Simulation summary

alpha-Al2O3 [R-3c], Cl on O's site next to Zr on Al's site, charge 0, spin 1, about C1 symmetry, nucleus: Zr with 5 O at 2.11 to 2.31 Å and 1 Cl at 2.35 Å, part of the defect and with the most spin by DD-PBE0 on HSE06 geometries (remark: hardly checked against measurements for such a metal; the ground state is unsure; much of the isotropic part may be the PAW potential's error; the isotropic part is numerically unsure by about 3 MHz; the orbital term is left out, and may be large; the isotropic part lacks core polarization) => isotropic ⁹¹Zr hyperfine coupling a 127 MHz
bare rhodium (111) substrate, band of the C-O stretch of CO bonded to three Rh (one mode per cell) at the reacting site after the step CoCp(CO)2 → Co(C5H5)(CO)* + CO*, 1.0 nm² surface cell by PBEsol (remark: not checked against measurements; the product may have lower forms) => infrared intensity (per cell, field normal to the surface) 49 km/mol
alpha-quartz SiO2 [P3221], Hf on Si's site next to N on O's site, in its lowest form at each charge by HSE06 (remark: its two charges lie on unlike sites or axes; not checked against measurements) => transition level above valence band (+2/+1) 1.36 eV
Ru substituting for Si at the (114)[1-10] symmetric tilt grain boundary in C11b MoSi2, one solute atom per 0.81 nm² by PBEsol (remark: not checked against measurements) => segregation energy from a substitutional site in bulk MoSi2 (negative if bound) (most stable site) -3.85 eV
inward diffusion of S at the Al-terminated gamma-TiAl(110) surface, indices of the four-atom cell, 1.5 S atoms/nm², from its most stable site up to 2.15 Å deep to that 2.15 to 5 Å deep by r2SCAN+rVV10 on rescaled rev-vdW-DF2 geometries (remark: not checked against measurements; the slab may have a lower magnetic state; metastable, as a structure with a displaced host atom lies lower) => overall barrier (without zero-point energy) 2.49 eV
amorphous 3:1:2 indium-gallium-zinc oxide, Zn atom (bonded to 5 O; 3.06 Å from the defect) at an O vacancy holding two H (charge 0; as two H on metals; the missing O was bonded to 2 In, 1 Ga and 1 Zn; nearest metals In at 2.0 Å, In at 2.2 Å, Ga at 2.3 Å, Zn at 2.8 Å and Ga at 3.3 Å) by HSE06 on r2SCAN geometries (remark: such values missed their lab check; a learned potential made the glass; includes a lasting rearrangement of the glass) => quadrupole coupling C_Q of ⁶⁷Zn 12.8 MHz
amorphous 3:2:1 indium-gallium-zinc oxide, In atom (bonded to 6 O at 2.07 to 2.46 Å), pristine, quenched model 3 by r2SCAN with semicore states (remark: such values missed their lab check, which had only other elements; a learned potential made the glass) => quadrupole coupling C_Q of ¹¹⁵In 308 MHz
shorted capacitor of tetragonal (P4mm) BaTiO3 (001) on SrO-ended SrRuO3(001) and under Al(001), 17-cation-plane film with TiO2 terminations, cubic-perovskite SrRuO3 and fcc Al matched to the film in-plane lattice, sharp interfaces, single domain, P pointing toward the bottom interface after spontaneously switching from the opposite state by r2SCAN+rVV10 (remark: the same calculation in HSE06 missed its lab check; an electrode reconstructed; carriers spilled into the film in r2SCAN+rVV10, so barriers and fields reflect a pinned band edge, not the interface) => electron barrier (interface that the polarization points away from) -0.32 eV, electron barrier (interface that the polarization points toward) 0.10 eV, hole barrier (interface that the polarization points away from) 2.55 eV, hole barrier (interface that the polarization points toward) 2.13 eV